Simulation summary

When the Cu_Zn-V_Zn associate in wurtzite ZnO is calculated with DFT (r2SCAN), the transition level above valence band (+1/0) is -0.14 eV, the transition level above valence band (0/-1) is 0.22 eV and the transition level above valence band (-1/-2) is 0.84 eV. We ran r²SCAN with HSE06 band edges on the point defect Mn_Sn in cubic SnBi12O20 (#197) (remark: Its formation energy is below zero at every Fermi level, so either the crystal takes up this defect in bulk, or a competing phase that would limit it isn't listed) and found that its transition level above valence band (+3/+2) is 0.51 eV, its transition level below conduction band (+3/+2) is 3.00 eV, its transition level above valence band (+2/+1) is 0.88 eV, its transition level below conduction band (+2/+1) is 2.64 eV, its transition level above valence band (+1/-2) is 2.35 eV and its transition level below conduction band (+1/-2) is 1.17 eV. We ran r²SCAN with HSE06 band edges on Zn vacancy in Cu6Zn3Sn3Se4S8 (Cm) (site 2a at 0.51 0 0.51) (remark: further charges may be stable) and found that its transition level above valence band (-1/-2) is 0.26 eV and its transition level below conduction band (-1/-2) is 0.67 eV. We ran hybrid DFT (HSE06) on Te on Sb's site in SrSbS2F (P-1) (site 2i at 0.23 0.96 0.37) (remark: further charges may be stable) and found that its transition level above valence band (+1/-1) is 1.38 eV and its transition level below conduction band (+1/-1) is 0.68 eV. When the point defect In_Cd in cubic Zn3CdTe4 (#215) is calculated with r²SCAN+rVV10 with HSE06 band edges (remark: further charges may be stable), the transition level above valence band (+1/-1) is 1.94 eV and the transition level below conduction band (+1/-1) is 0.10 eV. We ran r²SCAN with HSE06 band edges on Li vacancy in Li7NbO6 (R3) (site 9b at 0.02 0.73 0.56) (remark: further charges may be stable; The perfect crystal gains by a distortion that a defect or a carrier set off in another calculation, so it is probably unstable at 0 K, and these numbers are for the undistorted form) and found that its transition level above valence band (0/-1) is 1.39 eV and its transition level below conduction band (0/-1) is 3.97 eV. We ran r²SCAN+rVV10 with HSE06 band edges on Sn on Bi's site in BiCuO2 (P21/m) and found that its transition level above valence band (+1/0) is 1.13 eV, its transition level below conduction band (+1/0) is 0.70 eV, its transition level above valence band (0/-1) is 1.20 eV and its transition level below conduction band (0/-1) is 0.63 eV. We ran DD-RSH-CAM on the point defect H_i in cubic GaIn3P4 (#215) and found that its transition level above valence band (+1/-1) is 1.37 eV and its transition level below conduction band (+1/-1) is 0.25 eV. When the Sc_Mg-V_O associate in cubic MgO (#225) is calculated with DFT (r2SCAN) (remark: at or just beyond a band edge in HSE06), the transition level above valence band (0/-1) is 5.67 eV. We ran DFT (r2SCAN) on Al on Ga's site next to Fe on Ga's site in beta-Ga2O3 (C2/m) and found that its transition level above valence band (+1/0) is 0.56 eV and its transition level above valence band (0/-1) is 3.18 eV. We ran r²SCAN+rVV10 with HSE06 band edges on the point defect Se_Cd in tetragonal CdAg2SiSe4 (#121) (remark: further charges may be stable) and found that its transition level above valence band (0/-1) is 0.90 eV, its transition level below conduction band (0/-1) is 0.50 eV, its transition level above valence band (-1/-2) is 1.19 eV and its transition level below conduction band (-1/-2) is 0.21 eV. When the Ga_Al-Li_Al associate in wurtzite AlN (#186) is calculated with DFT (r2SCAN), the transition level above valence band (+1/0) is 0.05 eV, the transition level above valence band (0/-1) is 0.68 eV and the transition level above valence band (-1/-2) is 1.36 eV. We ran r²SCAN with HSE06 band edges on Y vacancy in La3YO6 (R-3) (site 3a at 0 0 0) (remark: further charges may be stable) and found that its transition level above valence band (0/-3) is 1.57 eV and its transition level below conduction band (0/-3) is 3.82 eV. We ran r²SCAN with HSE06 band edges on the point defect Cu_i in chalcopyrite CuBS2 and found that its transition level above valence band (+1/-1) is 2.18 eV and its transition level below conduction band (+1/-1) is 0.59 eV. We ran r²SCAN with HSE06 band edges on the point defect F_O in rhombohedral Ga2SrAs2O7 (#155) (3b (0, 0, 0.5)) (remark: The perfect crystal gains by a distortion that a defect or a carrier set off in another calculation, so it is probably unstable at 0 K, and these numbers are for the undistorted form) and found that its transition level above valence band (+1/-1) is 3.23 eV and its transition level below conduction band (+1/-1) is 2.15 eV. We ran r²SCAN with HSE06 band edges on the point defect V_Sr in cubic Y2SrO4 (#227) and found that its transition level above valence band (+4/+3) is 0.37 eV, its transition level below conduction band (+4/+3) is 4.91 eV, its transition level above valence band (-1/-2) is 1.80 eV and its transition level below conduction band (-1/-2) is 3.48 eV. When the point defect V_Mo in monoclinic Mo3Bi10O24 (#5) is calculated with hybrid DFT (HSE06) (remark: further charges may be stable; From another starting structure this defect rearranged the whole cell, so a lower form exists, its energies are upper limits, and its levels may be wrong), the transition level above valence band (+1/-1) is 1.37 eV, the transition level below conduction band (+1/-1) is 2.45 eV, the transition level above valence band (-1/-2) is 1.53 eV, the transition level below conduction band (-1/-2) is 2.29 eV, the transition level above valence band (-2/-3) is 2.09 eV and the transition level below conduction band (-2/-3) is 1.72 eV. We ran r²SCAN+rVV10 with HSE06 band edges on the point defect Cl_i in triclinic TaI2Cl3 (#2) and found that its transition level above valence band (+1/0) is 1.43 eV, its transition level below conduction band (+1/0) is 1.01 eV, its transition level above valence band (0/-1) is 1.62 eV and its transition level below conduction band (0/-1) is 0.82 eV. We ran r²SCAN+rVV10 with HSE06 band edges on the point defect F_S in rhombohedral TbKS2 (#166) (remark: 4f levels left out) and found that its transition level above valence band (+1/0) is 3.13 eV and its transition level below conduction band (+1/0) is 0.06 eV. When the point defect Te_Ga in defect chalcopyrite Ga2ZnTe4 (#82) (2c (0, 0.5, 0.25)) is calculated with hybrid DFT (HSE06), the transition level above valence band (-2/-3) is 1.79 eV and the transition level below conduction band (-2/-3) is 0.01 eV. We ran r²SCAN with HSE06 band edges on N on Sb's site in DyPtSb (F-43m) (remark: 4f levels left out) and found that its transition level above valence band (0/-1) is 0.20 eV and its transition level below conduction band (0/-1) is 0.58 eV. We ran DD-RSH-CAM on the point defect N_B in monoclinic Al7BN8 (#8) and found that its transition level above valence band (+2/+1) is 1.30 eV, its transition level below conduction band (+2/+1) is 4.66 eV, its transition level above valence band (-1/-2) is 4.36 eV and its transition level below conduction band (-1/-2) is 1.60 eV. When the point defect H_i in trigonal Mg2BaSb2 (#164) is calculated with r²SCAN+rVV10 with HSE06 band edges, the transition level above valence band (+1/-1) is 0.41 eV and the transition level below conduction band (+1/-1) is 0.95 eV. We ran hybrid DFT (HSE06) on the point defect Pb_Bi in monoclinic Bi2Ba2O5 (#14) and found that its transition level above valence band (+1/-1) is 0.97 eV and its transition level below conduction band (+1/-1) is 2.04 eV. We ran hybrid DFT (HSE06) on the point defect Zn_Mg in tetragonal MgK2H4 (#139) and found that its transition level above valence band (+2/0) is 1.60 eV and its transition level below conduction band (+2/0) is 2.92 eV. We ran hybrid DFT (HSE06) on the point defect Sc_Zr in NASICON-type RbZr2P3O12 (remark: further charges may be stable) and found that its transition level above valence band (0/-1) is 0.64 eV and its transition level below conduction band (0/-1) is 5.68 eV. We ran r²SCAN with HSE06 band edges on the point defect Sr_Ag in monoclinic AgMoO6P (#14) (reduced coordinates (0.08, 0.21, 0.13), position 4e) (remark: further charges may be stable) and found that its transition level above valence band (+1/0) is 2.43 eV and its transition level below conduction band (+1/0) is 0.93 eV. When the As_Si-Be_Si associate in 4H-SiC is calculated with DFT (r2SCAN) (remark: at or just beyond a band edge in HSE06), the transition level above valence band (+1/0) is -0.22 eV. When Ag vacancy in AgCuS (Pnma) is calculated with r²SCAN with HSE06 band edges, the transition level above valence band (0/-1) is 0.03 eV and the transition level below conduction band (0/-1) is 1.19 eV. We ran hybrid DFT (HSE06) on F on O's site in YAlTeO6 (P-31c) (remark: further charges may be stable) and found that its transition level above valence band (+1/-1) is 3.71 eV and its transition level below conduction band (+1/-1) is 1.92 eV. When the point defect O_i in spinel Mg2SiO4 is calculated with hybrid DFT (HSE06) (remark: further charges may be stable), the transition level above valence band (+1/0) is 0.86 eV, the transition level below conduction band (+1/0) is 6.13 eV, the transition level above valence band (0/-2) is 4.72 eV and the transition level below conduction band (0/-2) is 2.26 eV. When the Cl_O-Zr_Al associate in sapphire (Al2O3) is calculated with hybrid DFT (HSE06) (remark: Cl_O–Zr_Al(-1) has rearranged away from the named sites; the host may rearrange around Cl_O–Zr_Al(-1); Cl_O–Zr_Al(-2) has rearranged away from the named sites; the host may rearrange around Cl_O–Zr_Al(-2)), the transition level above valence band (-1/-2) is 8.00 eV and the transition level below conduction band (-1/-2) is 0.10 eV.